First-principles data

We ran r²SCAN on HSE06 geometries on the Cu-vacancy pair (CuZn–VZn) in B4 ZnO (charge -1, spin 1, about Cs symmetry, nucleus: O with 1 Cu at 1.93 Å and 3 Zn at 1.96 to 2.00 Å, 1.93 Å from the atom with the most spin) and found that its ¹⁷O quadrupolar coupling constant C_Q is 1.01 MHz and its spin-up minus spin-down electron count in the atom's Voronoi cell is 0.101 electrons.
When an F atom (bonded to Si of the surface; F-surface Si 1.65 Å) of reacted XeF2 (split into Xe (with no bond to the surface) and 2 × F (on Si)) on non-crystalline Si3N4 functionalized with NH2 at 4.3 groups/nm² and NH at 4.3 groups/nm² (surface coverage 0.86 nm⁻²) is calculated with PBEsol ΔSCF on r²SCAN+rVV10 geometries (remark: its lab check passed, but had no case like this; one small patch, and a learned potential made the glass; the surface is metastable, as it has a lower form; other products may be lower), the fluorine 1s ionisation energy referred to the adsorbate-free surface's vacuum level after calibration against a single measured line is 689.13 eV.
We ran RPBE on ruthenium at the coincidence-lattice interface between Cu(111) and the N-terminated (000-1) face of wurtzite-structure AlN (solute coverage 1 atom per 0.72 nm², 13:9 coincidence cell, 13.9° rotation, AlN strained -2.2% and -2.2%) (remark: the same calculation in r2SCAN missed its lab check; an idealized interface, with no sites tried inside the AlN; the fracture surfaces are metastable; a lower, rearranged form isn't counted; the conductor would break within itself first) and found that its Rice-Wang embrittlement energy per solute atom, signed negative for embrittlers and positive for cohesion enhancers, solute ending up on the Cu fracture surface is 0.28 eV.
We ran r²SCAN+rVV10 on the etch step (*O)3SiF + CHF3(g) → (*O)2SiF2 + *OCHF2 (CHF3 breaking the Si-O back bond) on (101) face of low cristobalite (SiO2) bearing 4.9 F atoms per nm² (simulation cell of 1.63 nm²) and found that its slab HOMO energy vs. vacuum before the reaction step is -9.39 eV, its vacuum-aligned LUMO level of the starting slab is -2.33 eV and its change in outward dipole moment per cell from the initial surface to the transition state is 0.95 e Å.
When a C atom (bonded to 3 H and C; one of 2 alike) of intact adsorbed acetylacetone (enol) on uncovered (111) face of copper (surface coverage 1.14 nm⁻²) is calculated with PBEsol ΔSCF on r²SCAN+rVV10 geometries (remark: not checked against measurements), the core-level C 1s binding-energy shift (relative to C bonded to 3 H and C in gaseous Hacac, 1.50 Å from its heavy neighbour, after adding the adsorbate-free surface's work function) is -1.10 eV.
We ran transition-state theory on optB88-vdW//r²SCAN+rVV10 on tetrakis(dimethylamido)hafnium adsorbed on a full inhibitor layer of pivalic acid (bound by tBuCOOH + OH* → C5H9O2* + H2O; 3.3 per nm²) on amorphous HfO2 with 6.7 OH/nm² (1.19 nm² periodic slab, gas held at 10 Pa) (remark: not checked against measurements; one patch of a glass that a learned potential made; with estimated vibrations) and found that its log10 of the equilibrium fractional coverage of the molecular (non-dissociated) precursor state at 250 °C, ignoring its reactions is -7.7.
We ran r2SCAN on bulk Ge (Fd-3m) containing Te_Ge defects at a site fraction of 1.85% (8.1×10²⁰ cm⁻³) (periodic array of neutral dopants, at the undoped r2SCAN lattice, conduction band edge taken at L) (remark: the same calculation in HSE06 missed its lab check) and found that its spin-orbit-induced relative change in m*_opt of the undoped host at equivalent rigid-band electron doping is 0.0 %.
We ran r²SCAN on HSE06 geometries on the P-vacancy pair (PSi–VC) in 4H-SiC in P6_3mc (4H polytype, charge +2, spin 1/2, on the quasi-cubic site of C and the quasi-cubic site of Si, about C3v symmetry, nucleus: Si with 3 C at 1.85 to 1.86 Å, 3.25 Å from the atom with the most spin, mean of 3 alike) (remark: the isotropic part lacks core polarization) and found that its A_iso(²⁹Si) is -51.9 MHz and its anisotropic part b of the silicon-29 hyperfine interaction (where A∥ = a + 2b) is -7.53 MHz.
We ran r2SCAN on the bcc W(110) / 1 atomic plane of hcp Ti(0001) / bcc W(110) junction (listed bottom to top, 15:14:15 surface-cell match, strain ≤ 1.3%, close-packed rows parallel) (remark: this method missed its lab check; an idealized interface; a layer is distorted or partly rebuilt) and found that its Ti/upper W interface work of adhesion is 5.47 J/m².
We ran rev-vdW-DF2 on an adlayer of CN on Ru(10-11) (0.93 nm² cell) and found that its surface work function at 1.1 adsorbates/nm² is 5.39 eV, its Δq_Bader per adsorbate (mean, negative for electron gain) at 1.1 nm⁻² is -0.88 e, its surface work function at 2.2 adsorbates/nm² is 5.58 eV, its Δq_Bader per adsorbate (mean, negative for electron gain) at 2.2 nm⁻² is -0.86 e, its surface work function at 3.2 adsorbates/nm² is 5.77 eV and its Δq_Bader per adsorbate (mean, negative for electron gain) at 3.2 nm⁻² is -0.85 e.
When the isolated neutral Br–Sn diatomic system (lowest state found, positive when the dipole vector (− to +) points toward Sn) is calculated with scalar-relativistic r²SCAN, the dipole moment μ at an interatomic distance of 0.7 Å is -3.13 D, the dipole moment μ at an interatomic distance of 0.8 Å is -2.98 D, the dipole moment μ at an interatomic distance of 0.9 Å is -2.50 D, the dipole moment μ at an interatomic distance of 1 Å is -2.39 D, the dipole moment μ at an interatomic distance of 1.1 Å is -2.47 D and the dipole moment μ at an interatomic distance of 1.2 Å is -2.59 D.
We ran ωB97X-D3(BJ) on gaseous InH2Cl⁻ (doublet, anion of: chlorodihydridoindium) and found that its harmonic normal-mode frequency no. 1 of 6 counted from the lowest is 259 cm⁻¹, its harmonic normal-mode frequency no. 2 of 6 counted from the lowest is 417 cm⁻¹, its harmonic normal-mode frequency no. 3 of 6 counted from the lowest is 508 cm⁻¹, its harmonic normal-mode frequency no. 4 of 6 counted from the lowest is 604 cm⁻¹, its harmonic normal-mode frequency no. 5 of 6 counted from the lowest is 1579 cm⁻¹ and its harmonic normal-mode frequency no. 6 of 6 counted from the lowest is 1584 cm⁻¹.
When gaseous WCl4(SH) (name: tetrachloro(sulfanyl)tungsten) is calculated with ωB97M-V//ωB97X-D3(BJ) (remark: not checked against measurements), the adiabatic ionization energy (AIE) including structural rearrangement of the cation is 8.22 eV.
When the 8-formula-unit perovskite SrHfO3 cell containing 1 Al and 1 Ta in place of Hf atoms (lowest arrangement found, stress-free, space group P-1, pseudocubic axes a ≤ b ≤ c, single domain at 0 K and fixed strain) is calculated with LDA (remark: the same calculation in r2SCAN+rVV10 missed its lab check), the smallest eigenvalue of the static dielectric tensor is 27.1, the intermediate principal static dielectric constant is 28.2 and the largest principal static dielectric constant is 54.8.
We ran r2SCAN on an O atom (neighbours Ga at 1.80 Å (which has 4 O), In at 2.05 Å (6 O), In at 2.26 Å (5 O)) in amorphous In-Ga-Zn oxide (In:Ga:Zn = 1:2:1) (defect-free, quenched sample 4) (remark: not checked against measurements; a learned potential made the glass) and found that its O 1s binding energy shift in the initial-state approximation, relative to the O mean in the pristine film is -0.48 eV.
When S at the coincidence interface of Rh(111) with O-terminated α-quartz SiO2(0001) (one solute atom per 0.81 nm², matched at 13:4 surface cells, rotated by 13.9°, SiO2 strained by -1.5% and -1.5%) is calculated with r2SCAN (remark: not checked against measurements; an idealized interface, with no sites tried inside the SiO2; the host has moments that may be an artifact; the fracture surfaces are metastable; the bare oxygen-rich face may have a lower form), the ΔE_seg^s, bulk Rh substitutional site → Rh fracture surface (negative if segregation is favored) is -4.96 eV.